Simulation summary

Au3Ir (space group Pm-3m)
functional: SevenNet-0 (machine-learned potential)
formation energy: 0.32 eV/atom

NbSi2C3 (space group P63mc)
functional: hybrid DFT (HSE06)
formation energy: -0.01 eV/atom

Ru2Ta (space group I4/mmm)
functional: DFT-PBEsol
formation energy: -0.06 eV/atom

AgZrPO5 (space group C2/c)
functional: DFT (LDA)
remark: doubtful: it includes the strain energy of another functional's geometry
formation energy: -2.61 eV/atom

ZnMgLi2As2 (space group P-4m2), 1:1 superlattice
functional: DFT (LDA)
remark: doubtful: it includes the strain energy of another functional's geometry
formation energy: -0.61 eV/atom

RhMoV2 (space group Fm-3m)
functional: SG4
formation energy: -0.22 eV/atom

Rh2FeZr3 (space group P4/mmm)
functional: TM
formation energy: -0.57 eV/atom

HfCdAg2S2Te2 (space group Fmm2)
functional: r2SCAN+rVV10
remark: doubtful: it includes the strain energy of another functional's geometry
formation energy: -0.61 eV/atom

InLiLaNaCl6 (space group R3)
functional: rev-vdW-DF2
formation energy: -1.97 eV/atom

VNbNiO6 (space group P1)
functional: BEEF-vdW
formation energy: -2.10 eV/atom

TiV3Mo2Ru2N4 (space group C2)
functional: DFT (r2SCAN)
formation energy: -0.59 eV/atom

PtAgCu2 (space group P4mm)
functional: hybrid DFT (HSE06)
remark: doubtful: it includes the strain energy of another functional's geometry
formation energy: -0.04 eV/atom